* α-cristobalite SiO2(101) surface with 4.9 single silanol groups per nm², band of the O-H stretch of weakly hydrogen-bonded OH bonded to Si (the lower in wavenumber of 2 such; 2 modes per cell) at the reacting site before the step O-H* + Mo(NMe2)4 → O-Mo(NMe2)3* + HNMe2, 1.6 nm² surface cell: r2SCAN+rVV10 mean length of the stretching bonds 0.968 Å, Cartesian force constant between the bond's two atoms (along the bond) 47.1 eV/Å², hydrogen-bond length from H to O 2.30 Å